Calculated properties

[HSE06 ΔSCF on r²SCAN geometries] silicon, pair made of a substitutional germanium impurity and a substitutional aluminum impurity, charge -1, atom: Ge with 3 Si at 2.38 Å and 1 Al at 2.43 Å, part of the defect (remark: such values missed their lab check; one k-point can split like atoms by about 0.3 eV): Ge 2p BE shift referenced to the germanium-on-silicon defect with charge 0 = -0.76 eV
[GGA-PBEsol] a-SiO2 with 4.1 surface OH sites per nm², band of the antisymmetric C-H stretch of CH3 bonded to Si (6 modes per cell) at the reacting site after the step O-H* + SiMe3Cl → O-SiMe3* + HCl, cell area 1.5 nm² (remark: not checked against measurements; one small patch, and a learned potential made the glass; the product may have lower forms; rough, from few k-points): total in-plane IR intensity per cell (both components added) = 17 km/mol
[harmonic transition-state theory on rev-vdW-DF2] splitting of an adsorbed N2 molecule into 2 N adatoms on F-precovered Ir(211), F coverage 11.0 nm⁻², surface cell area 1.09 nm² (remark: this method missed its lab check on clean surfaces' barriers; the layer rearranges into a higher form than its reference, and a lower one may exist; the barrier may be too high, as the path starts above the reactants' lowest state): base-10 logarithm of the forward reaction rate constant in s⁻¹ at 200 °C = -9.7, base-10 logarithm of the forward reaction rate constant in s⁻¹ at 300 °C = -6.0, base-10 logarithm of the forward reaction rate constant in s⁻¹ at 400 °C = -3.3, log10 of the reverse reaction rate per site in s⁻¹ at unit coverages and 300 °C = 9.5
[LAK on r²SCAN geometries] amorphous InGaZnO_x (In/Ga/Zn molar ratio 1/1/2), Zn atom (bonded to 4 O; 3.67 Å from the defect) at an O vacancy (charge 0; the missing O was bonded to 1 In and 3 Zn; nearest metals In at 1.6 Å, Zn at 1.8 Å, Zn at 2.3 Å, Zn at 2.4 Å and Ga at 3.6 Å) (remark: such values missed their lab check; a learned potential made the glass): zinc-67 quadrupolar coupling C_Q = -19.2 MHz